Calculated properties

Cu₂HgGeTe₂Se₂ (space group C2, #5), temperature: 300, mass of: Ge, mass: 28.1; Boltzmann equation in r2SCAN+rVV10, with Ge's mass set to 28.1 (remark: without scattering by electrons); average lattice thermal conductivity at room temperature (BTE, r2SCAN) with the atomic mass of one element changed 1.80 W m⁻¹ K⁻¹; phonon thermal conductivity κph in the highest-κ direction at room temperature, from the Boltzmann equation with r2SCAN and a modified mass for one element 1.97 W m⁻¹ K⁻¹; smallest principal component of the lattice thermal conductivity tensor at room temperature from the Boltzmann transport equation with r²SCAN and a modified mass for one element 1.49 W m⁻¹ K⁻¹; ratio of maximum to minimum directional lattice thermal conductivity at room temperature from the Boltzmann transport equation with r2SCAN and an altered atomic mass for one element 1.32; direction-averaged κL at room temperature without isotope scattering (r2SCAN phonon BTE, modified atomic mass for one element) 1.81 W m⁻¹ K⁻¹; κL along a at room temperature (BTE, r2SCAN, one element's mass modified) 1.68 W m⁻¹ K⁻¹
Ag2Al2TeS3 (space group C2), temperature: 300, mass of: Ag, mass: 63.5; Boltzmann equation in r2SCAN, with Ag's mass set to 63.5; average lattice thermal conductivity at room temperature (BTE, r2SCAN) with the atomic mass of one element changed 0.95 W m⁻¹ K⁻¹; phonon thermal conductivity κph in the highest-κ direction at room temperature, from the Boltzmann equation with r2SCAN and a modified mass for one element 1.08 W m⁻¹ K⁻¹; smallest principal component of the lattice thermal conductivity tensor at room temperature from the Boltzmann transport equation with r²SCAN and a modified mass for one element 0.88 W m⁻¹ K⁻¹; ratio of maximum to minimum directional lattice thermal conductivity at room temperature from the Boltzmann transport equation with r2SCAN and an altered atomic mass for one element 1.23; direction-averaged κL at room temperature without isotope scattering (r2SCAN phonon BTE, modified atomic mass for one element) 0.96 W m⁻¹ K⁻¹; average phonon linewidth-to-frequency ratio at room temperature from the r2SCAN Boltzmann transport equation with the mass of one element modified 5.02 %
Mg4Te3S (space group Pmm2), temperature: 300, mass of: S, mass: 127.6; Boltzmann equation in r2SCAN, with S's mass set to 127.6; average lattice thermal conductivity at room temperature (BTE, r2SCAN) with the atomic mass of one element changed 11.91 W m⁻¹ K⁻¹; phonon thermal conductivity κph in the highest-κ direction at room temperature, from the Boltzmann equation with r2SCAN and a modified mass for one element 12.96 W m⁻¹ K⁻¹; smallest principal component of the lattice thermal conductivity tensor at room temperature from the Boltzmann transport equation with r²SCAN and a modified mass for one element 11.10 W m⁻¹ K⁻¹; ratio of maximum to minimum directional lattice thermal conductivity at room temperature from the Boltzmann transport equation with r2SCAN and an altered atomic mass for one element 1.17; direction-averaged κL at room temperature without isotope scattering (r2SCAN phonon BTE, modified atomic mass for one element) 12.51 W m⁻¹ K⁻¹; average phonon linewidth-to-frequency ratio at room temperature from the r2SCAN Boltzmann transport equation with the mass of one element modified 0.86 %
CuCd2AlTe4 (space group I-42m), temperature: 300, grain: 50, mass of: Cd, mass: 200.6; Boltzmann equation in r2SCAN+rVV10, with Cd's mass set to 200.6; average lattice thermal conductivity at room temperature (BTE, r2SCAN) with the atomic mass of one element changed 3.65 W m⁻¹ K⁻¹; phonon thermal conductivity κph in the highest-κ direction at room temperature, from the Boltzmann equation with r2SCAN and a modified mass for one element 3.99 W m⁻¹ K⁻¹; smallest principal component of the lattice thermal conductivity tensor at room temperature from the Boltzmann transport equation with r²SCAN and a modified mass for one element 2.97 W m⁻¹ K⁻¹; ratio of maximum to minimum directional lattice thermal conductivity at room temperature from the Boltzmann transport equation with r2SCAN and an altered atomic mass for one element 1.34; direction-averaged κL at room temperature without isotope scattering (r2SCAN phonon BTE, modified atomic mass for one element) 3.70 W m⁻¹ K⁻¹; average phonon linewidth-to-frequency ratio at room temperature from the r2SCAN Boltzmann transport equation with the mass of one element modified 2.11 %
CuBe₂AlTe₄ (space group I-42m, #121), temperature: 300, mass of: Cu, mass: 107.9; Boltzmann equation in r2SCAN+rVV10, with Cu's mass set to 107.9; average lattice thermal conductivity at room temperature (BTE, r2SCAN) with the atomic mass of one element changed 13.14 W m⁻¹ K⁻¹; phonon thermal conductivity κph in the highest-κ direction at room temperature, from the Boltzmann equation with r2SCAN and a modified mass for one element 13.67 W m⁻¹ K⁻¹; smallest principal component of the lattice thermal conductivity tensor at room temperature from the Boltzmann transport equation with r²SCAN and a modified mass for one element 12.08 W m⁻¹ K⁻¹; ratio of maximum to minimum directional lattice thermal conductivity at room temperature from the Boltzmann transport equation with r2SCAN and an altered atomic mass for one element 1.13; direction-averaged κL at room temperature without isotope scattering (r2SCAN phonon BTE, modified atomic mass for one element) 13.74 W m⁻¹ K⁻¹; average phonon linewidth-to-frequency ratio at room temperature from the r2SCAN Boltzmann transport equation with the mass of one element modified 0.68 %
Y₃GaO₆ (space group Cmc2₁, #36), temperature: 300, mass of: Ga, mass: 27.0; Boltzmann equation in r2SCAN, with Ga's mass set to 27; average lattice thermal conductivity at room temperature (BTE, r2SCAN) with the atomic mass of one element changed 5.71 W m⁻¹ K⁻¹; phonon thermal conductivity κph in the highest-κ direction at room temperature, from the Boltzmann equation with r2SCAN and a modified mass for one element 7.09 W m⁻¹ K⁻¹; smallest principal component of the lattice thermal conductivity tensor at room temperature from the Boltzmann transport equation with r²SCAN and a modified mass for one element 4.48 W m⁻¹ K⁻¹; ratio of maximum to minimum directional lattice thermal conductivity at room temperature from the Boltzmann transport equation with r2SCAN and an altered atomic mass for one element 1.58; direction-averaged κL at room temperature without isotope scattering (r2SCAN phonon BTE, modified atomic mass for one element) 5.71 W m⁻¹ K⁻¹; average phonon linewidth-to-frequency ratio at room temperature from the r2SCAN Boltzmann transport equation with the mass of one element modified 1.82 %
MoTeS (space group P-3m1, #164), temperature: 300, mass of: Mo, mass: 300.0; Boltzmann equation in r2SCAN+rVV10, with Mo's mass set to 300; average lattice thermal conductivity at room temperature (BTE, r2SCAN) with the atomic mass of one element changed 21.51 W m⁻¹ K⁻¹; phonon thermal conductivity κph in the highest-κ direction at room temperature, from the Boltzmann equation with r2SCAN and a modified mass for one element 31.94 W m⁻¹ K⁻¹; smallest principal component of the lattice thermal conductivity tensor at room temperature from the Boltzmann transport equation with r²SCAN and a modified mass for one element 0.66 W m⁻¹ K⁻¹; ratio of maximum to minimum directional lattice thermal conductivity at room temperature from the Boltzmann transport equation with r2SCAN and an altered atomic mass for one element 48.64; direction-averaged κL at room temperature without isotope scattering (r2SCAN phonon BTE, modified atomic mass for one element) 25.59 W m⁻¹ K⁻¹; average phonon linewidth-to-frequency ratio at room temperature from the r2SCAN Boltzmann transport equation with the mass of one element modified 0.28 %
CdSnAsP (space group I212121), temperature: 300, mass of: Sn, mass: 174.0; Boltzmann equation in r2SCAN, with Sn's mass set to 174; average lattice thermal conductivity at room temperature (BTE, r2SCAN) with the atomic mass of one element changed 14.35 W m⁻¹ K⁻¹; phonon thermal conductivity κph in the highest-κ direction at room temperature, from the Boltzmann equation with r2SCAN and a modified mass for one element 14.71 W m⁻¹ K⁻¹; smallest principal component of the lattice thermal conductivity tensor at room temperature from the Boltzmann transport equation with r²SCAN and a modified mass for one element 13.76 W m⁻¹ K⁻¹; ratio of maximum to minimum directional lattice thermal conductivity at room temperature from the Boltzmann transport equation with r2SCAN and an altered atomic mass for one element 1.07; direction-averaged κL at room temperature without isotope scattering (r2SCAN phonon BTE, modified atomic mass for one element) 14.87 W m⁻¹ K⁻¹; average phonon linewidth-to-frequency ratio at room temperature from the r2SCAN Boltzmann transport equation with the mass of one element modified 0.88 %
Gd₂ZrO₅ (space group Cmcm, #63), temperature: 300, mass of: Gd, mass: 55.9; Boltzmann equation in r2SCAN, with Gd's mass set to 55.9 (remark: without scattering by spins); average lattice thermal conductivity at room temperature (BTE, r2SCAN) with the atomic mass of one element changed 9.46 W m⁻¹ K⁻¹; phonon thermal conductivity κph in the highest-κ direction at room temperature, from the Boltzmann equation with r2SCAN and a modified mass for one element 11.09 W m⁻¹ K⁻¹; smallest principal component of the lattice thermal conductivity tensor at room temperature from the Boltzmann transport equation with r²SCAN and a modified mass for one element 7.18 W m⁻¹ K⁻¹; ratio of maximum to minimum directional lattice thermal conductivity at room temperature from the Boltzmann transport equation with r2SCAN and an altered atomic mass for one element 1.54; direction-averaged κL at room temperature without isotope scattering (r2SCAN phonon BTE, modified atomic mass for one element) 9.50 W m⁻¹ K⁻¹; κL along a at room temperature (BTE, r2SCAN, one element's mass modified) 10.10 W m⁻¹ K⁻¹
TiGeO₄ (space group I4₁md, #109), temperature: 300, grain: 20, mass of: Ge, mass: 47.9; Boltzmann equation in r2SCAN, with Ge's mass set to 47.9; average lattice thermal conductivity at room temperature (BTE, r2SCAN) with the atomic mass of one element changed 8.02 W m⁻¹ K⁻¹; phonon thermal conductivity κph in the highest-κ direction at room temperature, from the Boltzmann equation with r2SCAN and a modified mass for one element 8.19 W m⁻¹ K⁻¹; smallest principal component of the lattice thermal conductivity tensor at room temperature from the Boltzmann transport equation with r²SCAN and a modified mass for one element 7.67 W m⁻¹ K⁻¹; ratio of maximum to minimum directional lattice thermal conductivity at room temperature from the Boltzmann transport equation with r2SCAN and an altered atomic mass for one element 1.07; direction-averaged κL at room temperature without isotope scattering (r2SCAN phonon BTE, modified atomic mass for one element) 8.06 W m⁻¹ K⁻¹; average phonon linewidth-to-frequency ratio at room temperature from the r2SCAN Boltzmann transport equation with the mass of one element modified 3.88 %
stannite CuZn2GaSe4 (space group I-42m), temperature: 300, mass of: Se, mass: 32.1; Boltzmann equation in r2SCAN, with Se's mass set to 32.1; average lattice thermal conductivity at room temperature (BTE, r2SCAN) with the atomic mass of one element changed 14.40 W m⁻¹ K⁻¹; phonon thermal conductivity κph in the highest-κ direction at room temperature, from the Boltzmann equation with r2SCAN and a modified mass for one element 15.02 W m⁻¹ K⁻¹; smallest principal component of the lattice thermal conductivity tensor at room temperature from the Boltzmann transport equation with r²SCAN and a modified mass for one element 14.09 W m⁻¹ K⁻¹; ratio of maximum to minimum directional lattice thermal conductivity at room temperature from the Boltzmann transport equation with r2SCAN and an altered atomic mass for one element 1.07; direction-averaged κL at room temperature without isotope scattering (r2SCAN phonon BTE, modified atomic mass for one element) 14.73 W m⁻¹ K⁻¹; average phonon linewidth-to-frequency ratio at room temperature from the r2SCAN Boltzmann transport equation with the mass of one element modified 1.69 %
Li₂SrSiTe₄ (space group I-42m, #121), temperature: 300, mass of: Li, mass: 1.0; Boltzmann equation in r2SCAN, with Li's mass set to 1; average lattice thermal conductivity at room temperature (BTE, r2SCAN) with the atomic mass of one element changed 1.43 W m⁻¹ K⁻¹; phonon thermal conductivity κph in the highest-κ direction at room temperature, from the Boltzmann equation with r2SCAN and a modified mass for one element 1.58 W m⁻¹ K⁻¹; smallest principal component of the lattice thermal conductivity tensor at room temperature from the Boltzmann transport equation with r²SCAN and a modified mass for one element 1.12 W m⁻¹ K⁻¹; ratio of maximum to minimum directional lattice thermal conductivity at room temperature from the Boltzmann transport equation with r2SCAN and an altered atomic mass for one element 1.41; direction-averaged κL at room temperature without isotope scattering (r2SCAN phonon BTE, modified atomic mass for one element) 1.47 W m⁻¹ K⁻¹; average phonon linewidth-to-frequency ratio at room temperature from the r2SCAN Boltzmann transport equation with the mass of one element modified 2.92 %
La₂ThSe₅ (space group Pnma, #62), temperature: 300, mass of: Se, mass: 16.0; Boltzmann equation in r2SCAN, with Se's mass set to 16; average lattice thermal conductivity at room temperature (BTE, r2SCAN) with the atomic mass of one element changed 2.70 W m⁻¹ K⁻¹; phonon thermal conductivity κph in the highest-κ direction at room temperature, from the Boltzmann equation with r2SCAN and a modified mass for one element 3.03 W m⁻¹ K⁻¹; smallest principal component of the lattice thermal conductivity tensor at room temperature from the Boltzmann transport equation with r²SCAN and a modified mass for one element 2.28 W m⁻¹ K⁻¹; ratio of maximum to minimum directional lattice thermal conductivity at room temperature from the Boltzmann transport equation with r2SCAN and an altered atomic mass for one element 1.33; direction-averaged κL at room temperature without isotope scattering (r2SCAN phonon BTE, modified atomic mass for one element) 2.71 W m⁻¹ K⁻¹; average phonon linewidth-to-frequency ratio at room temperature from the r2SCAN Boltzmann transport equation with the mass of one element modified 2.33 %
Mg₃CdO₄ (space group Pmn2₁, #31), temperature: 300, mass of: Cd, mass: 200.6; Boltzmann equation in r2SCAN, with Cd's mass set to 200.6; average lattice thermal conductivity at room temperature (BTE, r2SCAN) with the atomic mass of one element changed 19.87 W m⁻¹ K⁻¹; phonon thermal conductivity κph in the highest-κ direction at room temperature, from the Boltzmann equation with r2SCAN and a modified mass for one element 23.85 W m⁻¹ K⁻¹; smallest principal component of the lattice thermal conductivity tensor at room temperature from the Boltzmann transport equation with r²SCAN and a modified mass for one element 16.32 W m⁻¹ K⁻¹; ratio of maximum to minimum directional lattice thermal conductivity at room temperature from the Boltzmann transport equation with r2SCAN and an altered atomic mass for one element 1.46; direction-averaged κL at room temperature without isotope scattering (r2SCAN phonon BTE, modified atomic mass for one element) 21.11 W m⁻¹ K⁻¹; average phonon linewidth-to-frequency ratio at room temperature from the r2SCAN Boltzmann transport equation with the mass of one element modified 0.76 %
trirutile magnesium antimonate, temperature: 300, grain: 50, mass of: Sb, mass: 209.0; Boltzmann equation in r2SCAN, with Sb's mass set to 209; average lattice thermal conductivity at room temperature (BTE, r2SCAN) with the atomic mass of one element changed 28.41 W m⁻¹ K⁻¹; phonon thermal conductivity κph in the highest-κ direction at room temperature, from the Boltzmann equation with r2SCAN and a modified mass for one element 30.93 W m⁻¹ K⁻¹; smallest principal component of the lattice thermal conductivity tensor at room temperature from the Boltzmann transport equation with r²SCAN and a modified mass for one element 27.15 W m⁻¹ K⁻¹; ratio of maximum to minimum directional lattice thermal conductivity at room temperature from the Boltzmann transport equation with r2SCAN and an altered atomic mass for one element 1.14; direction-averaged κL at room temperature without isotope scattering (r2SCAN phonon BTE, modified atomic mass for one element) 28.93 W m⁻¹ K⁻¹; average phonon linewidth-to-frequency ratio at room temperature from the r2SCAN Boltzmann transport equation with the mass of one element modified 0.80 %
Li₂ZnSiTe₄ (space group I-42m, #121), temperature: 300, mass of: Li, mass: 107.9; Boltzmann equation in r2SCAN, with Li's mass set to 107.9; average lattice thermal conductivity at room temperature (BTE, r2SCAN) with the atomic mass of one element changed 2.62 W m⁻¹ K⁻¹; phonon thermal conductivity κph in the highest-κ direction at room temperature, from the Boltzmann equation with r2SCAN and a modified mass for one element 3.13 W m⁻¹ K⁻¹; smallest principal component of the lattice thermal conductivity tensor at room temperature from the Boltzmann transport equation with r²SCAN and a modified mass for one element 1.61 W m⁻¹ K⁻¹; ratio of maximum to minimum directional lattice thermal conductivity at room temperature from the Boltzmann transport equation with r2SCAN and an altered atomic mass for one element 1.94; direction-averaged κL at room temperature without isotope scattering (r2SCAN phonon BTE, modified atomic mass for one element) 2.72 W m⁻¹ K⁻¹; average phonon linewidth-to-frequency ratio at room temperature from the r2SCAN Boltzmann transport equation with the mass of one element modified 1.67 %
rock salt calcium monotelluride, temperature: 300, mass of: Ca, mass: 118.0; Boltzmann equation in r2SCAN, with Ca's mass set to 118; average lattice thermal conductivity at room temperature (BTE, r2SCAN) with the atomic mass of one element changed 9.85 W m⁻¹ K⁻¹; phonon thermal conductivity κph in the highest-κ direction at room temperature, from the Boltzmann equation with r2SCAN and a modified mass for one element 9.85 W m⁻¹ K⁻¹; smallest principal component of the lattice thermal conductivity tensor at room temperature from the Boltzmann transport equation with r²SCAN and a modified mass for one element 9.85 W m⁻¹ K⁻¹; ratio of maximum to minimum directional lattice thermal conductivity at room temperature from the Boltzmann transport equation with r2SCAN and an altered atomic mass for one element 1.00; direction-averaged κL at room temperature without isotope scattering (r2SCAN phonon BTE, modified atomic mass for one element) 10.31 W m⁻¹ K⁻¹; average phonon linewidth-to-frequency ratio at room temperature from the r2SCAN Boltzmann transport equation with the mass of one element modified 0.96 %
TiGe₂O₆ (space group C2/c, #15), temperature: 300, mass of: Ge, mass: 28.1; Boltzmann equation in r2SCAN, with Ge's mass set to 28.1; average lattice thermal conductivity at room temperature (BTE, r2SCAN) with the atomic mass of one element changed 3.50 W m⁻¹ K⁻¹; phonon thermal conductivity κph in the highest-κ direction at room temperature, from the Boltzmann equation with r2SCAN and a modified mass for one element 4.95 W m⁻¹ K⁻¹; smallest principal component of the lattice thermal conductivity tensor at room temperature from the Boltzmann transport equation with r²SCAN and a modified mass for one element 2.62 W m⁻¹ K⁻¹; ratio of maximum to minimum directional lattice thermal conductivity at room temperature from the Boltzmann transport equation with r2SCAN and an altered atomic mass for one element 1.89; direction-averaged κL at room temperature without isotope scattering (r2SCAN phonon BTE, modified atomic mass for one element) 3.52 W m⁻¹ K⁻¹; average phonon linewidth-to-frequency ratio at room temperature from the r2SCAN Boltzmann transport equation with the mass of one element modified 2.88 %
Y3GaTe2 (space group C2/m), temperature: 300, grain: 20, mass of: Y, mass: 18.0; Boltzmann equation in r2SCAN, with Y's mass set to 18 (remark: without scattering by electrons; metallic, and in good metals electrons carry most of the heat; the lattice part leaves out scattering by electrons, so may be too high); average lattice thermal conductivity at room temperature (BTE, r2SCAN) with the atomic mass of one element changed 10.93 W m⁻¹ K⁻¹; phonon thermal conductivity κph in the highest-κ direction at room temperature, from the Boltzmann equation with r2SCAN and a modified mass for one element 12.13 W m⁻¹ K⁻¹; smallest principal component of the lattice thermal conductivity tensor at room temperature from the Boltzmann transport equation with r²SCAN and a modified mass for one element 10.17 W m⁻¹ K⁻¹; ratio of maximum to minimum directional lattice thermal conductivity at room temperature from the Boltzmann transport equation with r2SCAN and an altered atomic mass for one element 1.19; direction-averaged κL at room temperature without isotope scattering (r2SCAN phonon BTE, modified atomic mass for one element) 12.72 W m⁻¹ K⁻¹; κL along a at room temperature (BTE, r2SCAN, one element's mass modified) 11.72 W m⁻¹ K⁻¹
antimony(III) selenide (Sb₂Se₃) (space group P2₁/c, #14), temperature: 300, mass of: Se, mass: 32.1; Boltzmann equation in r2SCAN+rVV10, with Se's mass set to 32.1; average lattice thermal conductivity at room temperature (BTE, r2SCAN) with the atomic mass of one element changed 1.62 W m⁻¹ K⁻¹; phonon thermal conductivity κph in the highest-κ direction at room temperature, from the Boltzmann equation with r2SCAN and a modified mass for one element 2.37 W m⁻¹ K⁻¹; smallest principal component of the lattice thermal conductivity tensor at room temperature from the Boltzmann transport equation with r²SCAN and a modified mass for one element 0.78 W m⁻¹ K⁻¹; ratio of maximum to minimum directional lattice thermal conductivity at room temperature from the Boltzmann transport equation with r2SCAN and an altered atomic mass for one element 3.04; direction-averaged κL at room temperature without isotope scattering (r2SCAN phonon BTE, modified atomic mass for one element) 1.64 W m⁻¹ K⁻¹; average phonon linewidth-to-frequency ratio at room temperature from the r2SCAN Boltzmann transport equation with the mass of one element modified 2.32 %
SrMo2O4(PO4)2 (space group P21/c), temperature: 300, mass of: Sr, mass: 137.3; Boltzmann equation in r2SCAN, with Sr's mass set to 137.3; average lattice thermal conductivity at room temperature (BTE, r2SCAN) with the atomic mass of one element changed 1.75 W m⁻¹ K⁻¹; phonon thermal conductivity κph in the highest-κ direction at room temperature, from the Boltzmann equation with r2SCAN and a modified mass for one element 2.65 W m⁻¹ K⁻¹; smallest principal component of the lattice thermal conductivity tensor at room temperature from the Boltzmann transport equation with r²SCAN and a modified mass for one element 1.27 W m⁻¹ K⁻¹; ratio of maximum to minimum directional lattice thermal conductivity at room temperature from the Boltzmann transport equation with r2SCAN and an altered atomic mass for one element 2.09; direction-averaged κL at room temperature without isotope scattering (r2SCAN phonon BTE, modified atomic mass for one element) 1.76 W m⁻¹ K⁻¹; average phonon linewidth-to-frequency ratio at room temperature from the r2SCAN Boltzmann transport equation with the mass of one element modified 2.31 %
InSiSe₃ (space group P-31m, #162), temperature: 300, mass of: In, mass: 27.0; Boltzmann equation in r2SCAN+rVV10, with In's mass set to 27; average lattice thermal conductivity at room temperature (BTE, r2SCAN) with the atomic mass of one element changed 5.90 W m⁻¹ K⁻¹; phonon thermal conductivity κph in the highest-κ direction at room temperature, from the Boltzmann equation with r2SCAN and a modified mass for one element 8.00 W m⁻¹ K⁻¹; smallest principal component of the lattice thermal conductivity tensor at room temperature from the Boltzmann transport equation with r²SCAN and a modified mass for one element 1.72 W m⁻¹ K⁻¹; ratio of maximum to minimum directional lattice thermal conductivity at room temperature from the Boltzmann transport equation with r2SCAN and an altered atomic mass for one element 4.65; direction-averaged κL at room temperature without isotope scattering (r2SCAN phonon BTE, modified atomic mass for one element) 6.05 W m⁻¹ K⁻¹; average phonon linewidth-to-frequency ratio at room temperature from the r2SCAN Boltzmann transport equation with the mass of one element modified 1.88 %
chalcopyrite magnesium silicon arsenide, temperature: 300, mass of: As, mass: 31.0; Boltzmann equation in r2SCAN+rVV10, with As's mass set to 31; average lattice thermal conductivity at room temperature (BTE, r2SCAN) with the atomic mass of one element changed 21.18 W m⁻¹ K⁻¹; phonon thermal conductivity κph in the highest-κ direction at room temperature, from the Boltzmann equation with r2SCAN and a modified mass for one element 21.23 W m⁻¹ K⁻¹; smallest principal component of the lattice thermal conductivity tensor at room temperature from the Boltzmann transport equation with r²SCAN and a modified mass for one element 21.09 W m⁻¹ K⁻¹; ratio of maximum to minimum directional lattice thermal conductivity at room temperature from the Boltzmann transport equation with r2SCAN and an altered atomic mass for one element 1.01; direction-averaged κL at room temperature without isotope scattering (r2SCAN phonon BTE, modified atomic mass for one element) 21.61 W m⁻¹ K⁻¹; average phonon linewidth-to-frequency ratio at room temperature from the r2SCAN Boltzmann transport equation with the mass of one element modified 0.68 %
MgZnO₂ (space group Pna2₁, #33), temperature: 300, mass of: Mg, mass: 65.4; Boltzmann equation in r2SCAN, with Mg's mass set to 65.4; average lattice thermal conductivity at room temperature (BTE, r2SCAN) with the atomic mass of one element changed 42.13 W m⁻¹ K⁻¹; phonon thermal conductivity κph in the highest-κ direction at room temperature, from the Boltzmann equation with r2SCAN and a modified mass for one element 44.96 W m⁻¹ K⁻¹; smallest principal component of the lattice thermal conductivity tensor at room temperature from the Boltzmann transport equation with r²SCAN and a modified mass for one element 40.11 W m⁻¹ K⁻¹; ratio of maximum to minimum directional lattice thermal conductivity at room temperature from the Boltzmann transport equation with r2SCAN and an altered atomic mass for one element 1.12; direction-averaged κL at room temperature without isotope scattering (r2SCAN phonon BTE, modified atomic mass for one element) 47.63 W m⁻¹ K⁻¹; average phonon linewidth-to-frequency ratio at room temperature from the r2SCAN Boltzmann transport equation with the mass of one element modified 0.72 %